{"compound": "face-centered cubic iridium", "system": "ε_biax = -1.5% in the (001) plane", "method": "DFT (r2SCAN)", "basal-plane ρλ [10⁻¹⁶ Ω m²]": 3.749, "ρλ along the c-axis [10⁻¹⁶ Ω m²]": 3.478, "E_strained − E_unstrained [meV/atom]": 13.90, "average in-plane stress (tensile positive) [GPa]": -10.84}